ZnSr2Ge2O7 melilite, (110) surface, outermost layer Sr, subsurface 2 O, from the bulk band edges
functional: HSE06
E_vac − E_VBM: 6.58 eV

AlMnSi [I4mm], (101) surface, outermost layer half a plane of Si, subsurface Al, from the bulk band edges
functional: r2SCAN
E_vac − E_VBM: 4.21 eV

CsSbS2 [P21/c], (010) surface, outermost layer S, subsurface Sb, from the bulk band edges
functional: HSE06
E_vac − E_VBM: 6.11 eV

In2GeS4 [C2/m], (100) surface, outermost layer half a plane of Ge, subsurface S, from the bulk band edges
functional: r2SCAN
E_vac − E_VBM: 5.10 eV

SrSn4Te5 [Immm], (105) surface, ending in SrSn4Te5 over SrSn4Te5, from the bulk band edges
functional: r²SCAN+rVV10
E_vac − E_VBM: 3.97 eV

HgGa4As4S [R3m], (11-20) surface, ending in HgGa4As4S over HgGa4As4S, from the bulk band edges
functional: r2SCAN
E_vac − E_VBM: 5.24 eV

BiPS4 (bismuth tetrathiophosphate) [Ibca], (101) surface, outermost layer BiS4, subsurface S, from the bulk band edges
functional: HSE06
E_vac − E_VBM: 6.52 eV

As2Se2S [C2/m], (201) surface, outermost layer Se, subsurface S, from the bulk band edges
functional: r²SCAN+rVV10
E_vac − E_VBM: 5.37 eV